First-principles data

| crystal | space group | system | experiment | theory | calculated band gap [eV] |
|---|---|---|---|---|---|
| (001)-oriented Ga2Y4N surface | I4/mmm | 14.8 Å thick layer | - | HSE06 | 0.0 |
| Nb2Mo2CN3 | P2/m | (110) surface, 10.2 Å film | - | HSEsol | 0.0 |
| (110)-oriented AlCuMg2 surface | P4mm | 4.2 Å thick layer | - | HSE06 | 0.0 |
| (010)-oriented TeO2 surface | Fdd2 | 7.9 Å thick layer | bulk TeO2 (P41212): optical gap = 3.5 eV | HSE06 | 4.8 |
| Sn2CaSrTe4 | P2/m | - | - | HSE06 | 1.6 |
| Sn5CdTe6 | C2/m | - | - | SCAN | 0.0 |
| Hf4SnSe9Te | Cm | sheet, 1 layer | - | HSE06+D3 | 0.7 |
| TaMn5Al4 | P4/mmm | (110) surface, 8.4 Å film | - | HSE06 | 0.0 |
| Ga3AlSe2S2Te2 | P1 | - | - | HSE12 | 3.0 |
| Ir4Sb4Te3S | R3 | - | - | HSE06 | 1.3 |
| (11-20)-oriented Zr4Sb2AsP surface | P-3m1 | 9.6 Å thick layer | - | HSE06 | 0.0 |
| Na2PdH4 | I4/mmm | (100) surface, 13.1 Å film | - | HISS | 3.9 |